First-principles data

According to HSEsol, the (010) surface of LaRh2Zn5 [Immm] (11.2 Å film) has a work function of 3.9 eV.
According to DFT-PBEsol, Gd_W in hexagonal WSi2 (1 out of 9) (remark: doubtful) has a net spin moment of the cell of 7.067 μB and a largest spin moment on one atom of 6.841 μB.
At the HISS+SOC level, the (100) surface of Cs2HgClBr3 [Immm] (8.2 Å film) shows an ionization energy of 6.0 eV.
At the DFT-HSE06 level, Al_Ge in TiGeO4 [Cmmm, orthorhombic] (1 out of 4) shows a theoretical widest gap near the Fermi level of 2.800 eV and a theoretical gap between filled and empty levels of 0.000 eV.
According to DFT-HSE06, S_O (next to 1 Hf, 2 La and 1 Sr) in SrLa2HfO6 [R3, rhombohedral] (1 out of 18) (remark: doubtful) has a substitution energy of 3.0 eV.
At the DFT (LDA) level, Mg4Co [C2/c, monoclinic] shows a net moment of 0.2 μB/atom.
At the DFT-r2SCAN level, Ti4Rh5Al [P4/mmm, tetragonal] shows a volume of 14 Å³/atom.
According to DFT-PBEsol, Ga_Si (next to 4 Hf and 5 Pd) in HfPdSi [P2_1/m, monoclinic] (1 out of 12) has a density of states within about 0.4 eV of the Fermi level of 0.310 states/eV per atom.
According to r2SCAN-L, Hf_Ti (site 1 of 2) in ordered TiTa0.5Nb0.5C2 [P4mm, tetragonal] (1 out of 8) has a density of states within about 0.4 eV of the Fermi level of 0.283 states/eV per atom.
According to DFT-r2SCAN, a neutral H interstitial in TiGa [P-1] (32-atom cell) has a largest shift of a host atom of 0.105 Å.
At the WC level, Au7Cd3 [C2/m, monoclinic] shows a density of states within about 0.4 eV of the Fermi level of 0.289 states/eV per atom.
At the DFT-PBEsol level, a RbCaCl3(11-20) slab [R3c, rhombohedral] (3.8 Å thick) shows a surface energy of 0.3 J/m2.
According to optB86b-vdW, Zr_Y (9-fold site) in Y2I3 [C2/m, monoclinic] (1 out of 12) (remark: doubtful: it includes the strain energy of another functional's geometry) has a substitution energy of 1.3 eV.
At the BEEF-vdW level, a LaCuZnGa2(100) slab [I-4m2, tetragonal] (6.4 Å thick) shows a work function of 3.9 eV.
According to DFT-r2SCAN, Ge_Sn^0 (next to 4 Ge) in ordered Sn0.1875Ge0.75Si0.0625 [Pm, monoclinic] (32-atom supercell) has a mean outward shift of the defect site's first shell of neighbours of -0.113 Å and a largest shift of a host atom of 0.133 Å.
According to vdW-DF-cx, Ti_Ge in GeSb2Te4 [R3m, rhombohedral] (1 out of 7) has a net spin moment of the cell of 1.924 μB and a largest spin moment on one atom of 1.111 μB.
At the DFT-HSE06 level, HfSeH2 [R3m, rhombohedral] shows a theoretical band gap of 1.1 eV.
According to HISS, alpha-FeSO4 [Cmcm, orthorhombic] has a theoretical widest gap near the Fermi level of 5.434 eV, a theoretical gap between filled and empty levels of 5.434 eV and a largest spin moment on one atom of 3.598 μB. Measurements on FeSO4 (Cmcm) find an ordered moment of 4.1 μB (CrVO4 type, for Fe).
According to r2SCAN+D3(BJ), an Au2SnSb2(10-11) slab [R-3m, rhombohedral] (10.6 Å thick) has a density of states within about 0.2 eV of the Fermi level of 0.403 states/eV per atom.
At the r2SCAN+SOC level, a Ti5AlPb2(101) slab [I4/mcm, tetragonal] (6.9 Å thick) shows a work function of 3.7 eV.
According to DFT-r2SCAN, a Ta2NbMo5(100) slab [I4/mmm, tetragonal] (6.7 Å thick) has a density of states within about 0.2 eV of the Fermi level of 1.053 states/eV per atom.
At the DFT-r2SCAN level, Ti5InBi2 [I4/mcm, tetragonal] shows an energy of formation of -0.2 eV/atom.
According to r2SCAN+D3(BJ), Ga_V in zircon ScVO4 (1 out of 8) has a net spin moment of the cell of 2 μB and a largest spin moment on one atom of 0.357 μB.
At the PET-MAD-S 1.6 (machine-learned potential) level, Pb_Al in V3Al2C [P4_132, cubic] (1 out of 8) shows a substitution energy of 2.7 eV.
At the DFT-PBEsol level, Ru2Ni7PtPd2 [I4mm, tetragonal] shows an energy of mixing from RuPt4Pd and RuNi4Pd in the P4/mmm structure of -13.61 meV/atom, a Poisson's ratio (Hill average) of 0.310, a longitudinal speed of sound in a polycrystal of 5.715 km/s, a transverse speed of sound in a polycrystal of 3.000 km/s and an elastic Debye temperature of 436.0 K.
At the DFT-PBEsol level, ordered Ba0.5Sr0.5IrO3 [P3m1, trigonal] shows a density of states within about 0.4 eV of the Fermi level of 0.447 states/eV per atom.
At the DFT-PBEsol level, the (100) surface of YZn2Ga2 [I4/mmm] (6.1 Å film) shows a work function of 4.3 eV.
According to mBEEF, Ba2Cu6P3 [P-62m] has a density of states within about 0.4 eV of the Fermi level of 0.199 states/eV per atom.
According to N12, BaPd2InAl [Cmme, orthorhombic] has a density of states within about 0.4 eV of the Fermi level of 0.542 states/eV per atom.
According to rVV10, Br_S (site 1 of 7) in ordered Hf0.5Zr0.5S1.75Se0.25 [P3m1, trigonal] (1 out of 28) has a theoretical gap between filled and empty levels of 0.000 eV.
According to DFT-HSE06, Va_B^0 (site 2 of 2) in huntite-type LaFe3B4O12 (40-atom supercell) (remark: not the ground state; doubtful) has a theoretical widest gap near the Fermi level of 1.370 eV.
At the DFT-PBEsol level, Fe2P-type Pt2Ge [P-62m] shows a lattice constant a of 6.783 Å and a lattice constant c of 3.435 Å. Experimentally, Pt2Ge (P-62m) has a = 6.68, c = 3.53 Å (Fe2P type).